Calculated properties

formula	space group	theory	result
NaAlSe2	C2/c	r²SCAN shifted to the HSE06 gap	static refractive index n(0) 2.16; optical dielectric constant 4.68; real part of the complex refractive index at 589 nm 2.26; long-wavelength Δn 0.013; double refraction for 589 nm light 0.021; Abbe number 17
Cu<sub>2</sub>MnZrS<sub>4</sub>	I-42m, No. 121	r²SCAN shifted to the HSE06 gap	static refractive index n(0) 2.73; optical dielectric constant 7.46; real part of the complex refractive index at 589 nm 3.09; long-wavelength Δn 0.075; double refraction for 589 nm light 0.118; direct absorption edge (α = 1 μm⁻¹) 2.50 eV
Rb<sub>2</sub>TeBr<sub>2</sub>Cl<sub>4</sub>	I4/m, No. 87	r²SCAN+rVV10 shifted to the HSE06 gap	static refractive index n(0) 2.06; optical dielectric constant 4.23; real part of the complex refractive index at 589 nm 2.19; long-wavelength Δn 0.157; double refraction for 589 nm light 0.241; Abbe number 8.9
NaCu<sub>2</sub>HfCl<sub>8</sub>	P-1, No. 2	r²SCAN+rVV10 shifted to the HSE06 gap	static refractive index n(0) 2.10; optical dielectric constant 4.41; real part of the complex refractive index at 589 nm 1.77; long-wavelength Δn 0.656; double refraction for 589 nm light 0.225; direct absorption edge (α = 1 μm⁻¹) 1.02 eV